Calculated properties

DFT (r2SCAN) predicts that interstitial H at the metastable form of the coincidence interface of RuAl(110) with O-terminated α-quartz SiO2(0001) (one solute atom per 1.26 nm², matched at 10:6 surface cells, rotated by 0°, SiO2 strained by 1.1% and -1%) (remark: not checked against measurements; an idealized interface, with no sites tried inside the SiO2; the partner has distorted; the clean interface may be only metastable; may not be fully relaxed; the host has moments that may be an artifact; the interface was relaxed in a higher electronic state; the fracture surfaces are metastable; the conductor would break within itself first; the bare oxygen-rich face may have a lower form) has an energy to move a solute from an interstitial site in bulk RuAl to the RuAl fracture surface (negative if bound) of -1.26 eV.